compound, case, experimental value, theory, remark, result
P63/mmc YSF(0001) on P63/mmc MoTe2(0001), -, -, r²SCAN+rVV10 with HSE06 band edges, -, valence offset (film less substrate) -1.41 eV; conduction offset (film less substrate) 0.92 eV
orthorhombic PtSi(011) on trigonal La2O3(01-11), -, -, r²SCAN+rVV10 with HSE06 band edges, this method failed a lab check: a barrier's change between two metals on one substrate, electron barrier 2.00 eV; hole barrier 3.27 eV
LaPt5/GaAs(001) metal-semiconductor junction, -, -, r²SCAN, -, interface energy 0.42 J/m²
film of orthorhombic ZrPtGe(100) on cubic ZnSe(100), -, -, r²SCAN+rVV10, this method failed a lab check: work of separation, work of separation 2.22 J/m²
AgMg(110)–bixbyite-structured In2O3(110) interface, -, -, r²SCAN+rVV10 with HSE06 band edges, -, electron barrier -0.18 eV
"film of tetragonal ZnGeAs2(100) on zinc-blende BeTe(100), lattice match 2", -, -, r²SCAN+rVV10, -, shortest distance across 2.24 Å
HfH2/Si(001) metal-semiconductor junction, -, -, r²SCAN with HSE06 band edges, this method failed its lab check, electron barrier 0.24 eV; hole barrier 0.88 eV
Pd impurity at the Ti site of the TiSi(111)/Si(001) heterointerface, areal density 1.12 × 10¹⁴ cm⁻², -, HSE06, another sort of site lies lower; an idealized interface; the same calculation in r2SCAN failed its lab check, segregation energy (from the interior of TiSi) -1.01 eV; shift of the electron barrier (doped less clean) 0.04 eV
cubic TiRu(100) on rhombohedral KPrTe2(10-14), -, -, r²SCAN+rVV10 with HSE06 band edges, this method failed a lab check: a barrier's change between two metals on one substrate; 4f levels left out, electron barrier 0.45 eV; hole barrier 1.15 eV
Sc in place of Ti at the interface of Ti3SiC2(0001) on 4H-SiC(0001), 3.05×10¹⁴ per cm², -, r²SCAN, an idealized interface; this method failed its lab check on Si and Ge, segregation energy (from the interior of Ti3SiC2) 0.11 eV; shift of the electron barrier (doped less clean) 0.14 eV
film of rhombohedral NiS(11-20) on fcc Au(100), -, -, r²SCAN+rVV10, -, work of separation 1.48 J/m²; shortest distance across 2.37 Å; contact potential 0.15 eV
film of cubic Pd16S7(110) on cubic BP(110), -, -, r²SCAN+rVV10, this method failed a lab check: work of separation, work of separation 2.85 J/m²
film of tetragonal BaMoO4(112) on orthorhombic BiF3(101), -, -, r²SCAN+rVV10, -, work of separation 1.01 J/m²; shortest distance across 2.23 Å; interface dipole -0.76 eV
film of cubic Ni3Ge(110) on orthorhombic GeSe(100), -, -, r²SCAN+rVV10, this method failed a lab check: work of separation, work of separation 2.71 J/m²
monolayer WSSe (S side down) on CoSi2(111), -, -, r²SCAN+rVV10 with HSE06 band edges, "this method failed a lab check: a barrier's change between two contacts, against spectra", electron barrier 1.07 eV; hole barrier 0.86 eV
P6/mmm YGa2(11-20) on Pm-3m CsCl(110), -, -, r²SCAN+rVV10 with HSE06 band edges, this method failed a lab check: a barrier's change between two metals on one substrate, electron barrier 2.19 eV; hole barrier 4.40 eV
monolayer MoSSe (Se side down) on Sb(01-12), -, -, r²SCAN+rVV10 with HSE06 band edges, "this method failed a lab check: a barrier's change between two contacts, against spectra", electron barrier 0.708 eV; hole barrier 1.24 eV
triclinic Ca2V2O7(001)/tetragonal InGaP2(100) [zincblende (110)] interface, -, -, r²SCAN+rVV10 with HSE06 band edges, -, valence offset (film less substrate) -3.52 eV; conduction offset (film less substrate) -0.79 eV
Cmm2 V2MoO8(010) on Pnma Sn2S3(101), -, -, r²SCAN+rVV10 with HSE06 band edges, -, valence offset (film less substrate) -1.72 eV; conduction offset (film less substrate) -0.99 eV
tetragonal Ga2AsP(112) [zincblende (110)]/tetragonal Si3Ge(112) [diamond structure (110)] interface, -, -, r²SCAN+rVV10 with HSE06 band edges, not checked against measurements, valence offset (film less substrate) -0.29 eV; conduction offset (film less substrate) 0.64 eV
Cmcm TiSi2(010) on P21/c NdS2(100), -, -, r²SCAN+rVV10 with HSE06 band edges, this method failed a lab check: a barrier's change between two metals on one substrate; 4f levels left out, electron barrier -0.34 eV; hole barrier 1.36 eV
Rh(001)–TiO2-terminated SrTiO3(001) interface, -, -, r²SCAN+rVV10, this method failed a lab check: a work of adhesion's change between two substrates, work of separation 1.79 J/m²; work of adhesion (at most twice the metal's surface energy) 1.79 J/m²; contact angle 115 degrees
"cubic Ge(110)/cubic Si(110) interface, lattice match 3", -, "the interface of Si with Ge: valence band offset 0.228 eV (in size, 298 K, n-Ge on p-Si heterojunction, capacitance-voltage)", r²SCAN+rVV10 with HSE06 band edges, -, valence offset (film less substrate) 0.92 eV
rhombohedral Ba3As2O8(01-12)/rhombohedral SrCN2(01-12) interface, -, -, r²SCAN+rVV10 with HSE06 band edges, -, valence offset (film less substrate) -1.67 eV; conduction offset (film less substrate) 0.20 eV